DFT results

the reaction SiC* → C* + Si* on Ru/Si-terminated CsCl-type RuSi(110)
functional: harmonic transition-state theory on RPBE//rev-vdW-DF2
log10 of the forward rate constant in s⁻¹ (200 °C): 5.4
log10 of the forward rate constant in s⁻¹ (300 °C): 6.7
log10 of the forward rate constant in s⁻¹ (400 °C): 7.6
log10 of the backward rate constant in s⁻¹ (300 °C, per site at unit coverages): 10.5

GaMe3 adsorbed on TiN(111), with a full layer of NH in the places of the next N, molecularly adsorbed at 1.08 per nm²
functional: vdW-DF2
remark: not checked against measurements; an idealized termination
adsorption energy (negative if bound): -0.51 eV